Within RPBE, O1 Zn1 (space group P6_3mc) (wurtzite phase, (10-10) biaxial tension, equal in-plane strains, zero stress normal to the plane) is found to have a true stress averaged over the two in-plane directions at ε_biax = 12% of 16.2 GPa and a true stress averaged over the two in-plane directions at ε_biax = 12.5% of 16.1 GPa.
N1 Zr1 (space group Fm-3m) (biaxial tension, εxx = εyy, σzz = 0, z ⊥ (100)) was studied in GGA-PBEsol (remark: past the first instability in r2SCAN), where its true stress averaged over the two in-plane directions at ε_biax = 10% equals 34.4 GPa, its true stress averaged over the two in-plane directions at ε_biax = 12% equals 36.1 GPa, its true stress averaged over the two in-plane directions at ε_biax = 14% equals 36.4 GPa, its true stress averaged over the two in-plane directions at ε_biax = 16% equals 36.3 GPa and its true stress averaged over the two in-plane directions at ε_biax = 18% equals 35.7 GPa.
Within RPBE, N1 Nb1 (space group Fm-3m) (biaxial tension, εxx = εyy, σzz = 0, z ⊥ (100)) (remark: in r2SCAN the structure is unstable, or nearly so, even before it's strained) is found to have a true stress averaged over the two in-plane directions at ε_biax = 12% of 33.9 GPa, a true stress averaged over the two in-plane directions at ε_biax = 14% of 34.2 GPa and a true stress averaged over the two in-plane directions at ε_biax = 16% of 33.4 GPa.
Within r²SCAN, Cd1 Te1 (space group F-43m) (biaxial tension, εxx = εyy, σzz = 0, z ⊥ (110)) (remark: past the first instability in r2SCAN) is found to have a true stress averaged over the two in-plane directions at ε_biax = 12% of 6.08 GPa, a true stress averaged over the two in-plane directions at ε_biax = 14% of 6.41 GPa, a true stress averaged over the two in-plane directions at ε_biax = 16% of 6.46 GPa and a true stress averaged over the two in-plane directions at ε_biax = 18% of 6.25 GPa.
Within r²SCAN, Al1 As1 (space group F-43m) (biaxial tension, εxx = εyy, σzz = 0, z ⊥ (111)) is found to have a true stress averaged over the two in-plane directions at ε_biax = 24% of 14.4 GPa and a true stress averaged over the two in-plane directions at ε_biax = 26% of 14.1 GPa.